| formula | space group | theory | remark | result |
|---|---|---|---|---|
| Ca4Zr3O10 | I4/mmm | HISS | without LO-TO splitting | top zone-centre optical mode 828 cm-1 |
| Co4Ti3Fe | Im-3m | DFT-PBEsol | - | C44 54.44 GPa; largest atomic spin magnetic moment 2.471 μB; Poisson's ratio from the Hill-averaged bulk and shear moduli 0.447 |
| AuNiTe2 | R-3m | DFT-HSE06 | doubtful: it includes the strain energy of another functional's geometry | E_f -0.1 eV per atom |
| TaAgCu2 | Fm-3m | DFT-r2SCAN | - | E_f 0.2 eV per atom |